{"formula": "TiHfS4", "sg": "P2/m, No. 10", "xc": "PBE+D3(BJ)", "volume [Å³ per atom]": 19.9}
{"formula": "Al5CuMoW", "sg": "Cmmm, No. 65", "case": "under +1.5% of biaxial strain in the (110) plane (on the ordered crystal's own axes)", "xc": "PBE", "lattice constant a [Å]": 5.322, "lattice constant b [Å]": 5.423, "lattice constant c [Å]": 8.416}
{"formula": "stishovite (silicon(IV) oxide)", "sg": "P4_2/mnm, No. 136", "case": "(001) face, 5.4 Å film", "lab value": "SiO2 (amorphous): ionisation energy 9.4 eV", "xc": "revPBE", "ionization potential [eV]": 7.75}
{"formula": "Al6Ag3Ni", "sg": "P-3m1, No. 164", "xc": "MACE-MPA-0 (machine-learned potential)", "energy of formation [eV per atom]": -0.10}
{"formula": "AlB2-type zirconium boride", "sg": "P6/mmm, No. 191", "xc": "r2SCAN", "density of states within about 0.4 eV of the Fermi level [states/eV per atom]": 0.087}
{"formula": "Al2Ga3Sb5", "case": "film, in (11-20) orientation,, about 9 Å thick ({110} on the underlying cubic axes), with P for the outermost Sb", "xc": "HSE06@PBE", "electron affinity [eV]": 4.30}
{"formula": "KSbSe2", "sg": "P2/c", "xc": "PBE", "remark": "without LO-TO splitting", "top optical phonon [cm⁻¹]": 213}
{"formula": "WS2", "sg": "P63/mmc", "case": "As substituting for S, 6.25% As", "lab value": "undoped WS2 (P63/mmc): band gap 1.3 eV (approximate)", "xc": "PBE+D3(BJ)", "theoretical widest gap near the Fermi level [eV]": 0.678, "theoretical gap between filled and empty levels [eV]": 0.000}
{"formula": "VNbC2", "sg": "R-3m", "xc": "PBE", "lattice constant a [Å]": 3.075, "lattice constant c [Å]": 14.89}
{"formula": "(11-20)-oriented AlScN2 surface", "sg": "R-3m, No. 166", "case": "7.6 Å film", "xc": "LDA", "theoretical smallest direct gap [eV]": 0.797}
{"formula": "Ag2CaP2", "sg": "I4/mmm, No. 139", "case": "neutral calcium antisite on the silver site (CaAg), 25-atom cell", "xc": "PBE", "mean outward shift of the defect site's first shell of neighbours [Å]": 0.088, "largest shift of a host atom [Å]": 0.131}
{"formula": "(100)-oriented monoclinic aluminum orthoniobate surface", "sg": "C2/m, No. 12", "case": "5.8 Å film", "xc": "PET-MAD-S 1.6 (machine-learned potential)", "surface energy [J/m²]": 0.74}